| Compound | Space group | Case | Method | Result | measured |
|---|---|---|---|---|---|
| Sr2HfPbO6 | P4/mmm | pressurized to 6 GPa | DFT-HSE06 | computed lowest direct bandgap 4.107 eV | - |
| BaNi2P2 | I4/mmm | (001) biaxial strain, ε∥ = +2%, ε⊥ = 0 | DFT (LDA) | computed band gap 0.00 eV | unstrained BaNi2P2 (122 type, I4/mmm): band gap 0 eV (a metal, no gap) |